PET-OMat-S (machine-learned potential) run on LaGa₃ (P6₃/mmc), substitutional silicon on the gallium site (Si_{Ga}), 1 out of 18 finished: substitution energy = 0.13 eV
DFT (PBEsol) run on AmOBr, Y substituting for Am in a sheet, 12.5% Y (remark: doubtful) finished: WF = 5.26 eV